Computed values

Within PBEsol, monoclinic Ta2GeSi3 (C2, No. 5) is found to have a minimum optical phonon frequency ω_min at the Γ point (imaginary modes negative) of 129.8 cm-1, a λep of 0.414 and an electron MFP at 300 K of 7.291 nm.
Within PBEsol, HgMg2S2Se (R3m) is found to have a minimum optical phonon frequency ω_min at the Γ point (imaginary modes negative) of 33.74 cm-1.
Within PBEsol, orthorhombic silver(I) phosphide (Pmmn, No. 59) is found to have a minimum optical phonon frequency ω_min at the Γ point (imaginary modes negative) of -48.72 cm-1.
orthorhombic B2PAs (Pmc21, No. 26) (-1.2% (001) biaxial strain) was studied in GFN1-xTB (tight binding), where its minimum optical phonon frequency ω_min at the Γ point (imaginary modes negative) equals 128.2 cm-1.
cubic silver tetracyanoborate (P-43m, No. 215) was studied in r2SCAN, where its minimum optical phonon frequency ω_min at the Γ point (imaginary modes negative) equals 38.48 cm-1, its mean high-frequency relative permittivity equals 2.436, its long-wavelength refractive index n∞ averaged over polarisation directions equals 1.561 and its birefringence n∥ − n⊥ relative to the optic axis equals 0.000.
Within HSE06, tetragonal cobalt distannide (I4/mcm, No. 140) (uniaxial [100] strain of -1.2%) is found to have a minimum optical phonon frequency ω_min at the Γ point (imaginary modes negative) of 101.5 cm-1.
rhombohedral Bi2ScAlO6 (R3, No. 146) (+1.5% (0001) biaxial strain, out-of-plane dimension fixed) was studied in r2SCAN+D3(BJ), where its minimum optical phonon frequency ω_min at the Γ point (imaginary modes negative) equals 71.36 cm-1, its mean high-frequency relative permittivity equals 5.459, its long-wavelength refractive index n∞ averaged over polarisation directions equals 2.336 and its birefringence n∥ − n⊥ relative to the optic axis equals -0.068.
ScTiAl4 (F-43m) (on the lattice of ScHfAl4) was studied in PET-OMat-S (machine-learned potential), where its minimum optical phonon frequency ω_min at the Γ point (imaginary modes negative) equals 138.4 cm-1.
Within PBEsol, cubic Au4In7Sb (P-43m, No. 215) is found to have a minimum optical phonon frequency ω_min at the Γ point (imaginary modes negative) of 50.40 cm-1.
Ti4CO (P2/m) was studied in PBEsol, where its minimum optical phonon frequency ω_min at the Γ point (imaginary modes negative) equals 176.6 cm-1.
ZrSn2S5Se (P3m1) (+0.8% biaxial strain in the (0001) plane) was studied in PET-OMat-S+D3(BJ) (machine-learned potential), where its minimum optical phonon frequency ω_min at the Γ point (imaginary modes negative) equals 22.90 cm-1.
Within r2SCAN, orthorhombic Hf2ZrN (Cmmm, No. 65) is found to have a minimum optical phonon frequency ω_min at the Γ point (imaginary modes negative) of 119.9 cm-1.
Within r2SCAN, rhombohedral SrMgCu2 (R-3m, No. 166) is found to have a minimum optical phonon frequency ω_min at the Γ point (imaginary modes negative) of 79.41 cm-1, a basal-plane resistivity due to electron-phonon scattering at 300 K of 9.114 micro-ohm cm, a phonon contribution to the c-axis resistivity at 300 K of 23.54 micro-ohm cm, a λep of 0.348 and an electron MFP at 300 K of 11.12 nm.
Within SevenNet-0 (machine-learned potential), B20 RuGe (P213, No. 198) (uniaxial [110] strain of +1%) is found to have a minimum optical phonon frequency ω_min at the Γ point (imaginary modes negative) of 64.48 cm-1.
monoclinic Zn2ScPd2 (C2/m, No. 12) was studied in PBEsol, where its minimum optical phonon frequency ω_min at the Γ point (imaginary modes negative) equals 86.05 cm-1.
monoclinic AgBS2 (C2/c, No. 15) was studied in LDA, where its minimum optical phonon frequency ω_min at the Γ point (imaginary modes negative) equals 20.84 cm-1.